Calculated properties

monoclinic Ti₄Ta₃ [P2₁/m, no. 11]
functional: r2SCAN
avg. Bader vol. (Ti): 13.6 Å3
avg. Bader vol. (Ta): 23.1 Å3

tetragonal SrPtAuGa₂ [P4/nmm, no. 129]
functional: r2SCAN
avg. Bader vol. (Sr): 18.3 Å3
avg. Bader vol. (Pt): 27.8 Å3
avg. Bader vol. (Au): 25.2 Å3
avg. Bader vol. (Ga): 15.9 Å3

tetragonal YFeBN [P4/nmm, no. 129]
functional: r2SCAN
avg. Bader vol. (Y): 12.6 Å3
avg. Bader vol. (Fe): 11.9 Å3
avg. Bader vol. (B): 7.8 Å3
avg. Bader vol. (N): 14.0 Å3

orthorhombic BaSn₃Sb₄ [Pnma, no. 62]
functional: r²SCAN+rVV10
avg. Bader vol. (Ba): 27.7 Å3
avg. Bader vol. (Sn): 30.7 Å3
avg. Bader vol. (Sb): 37.5 Å3